First-principles data

| formula | space group | method | V/N [Å³/atom] |
|---|---|---|---|
| LaB2N3 | P6_3/mcm | r2SCAN meta-GGA | 12 |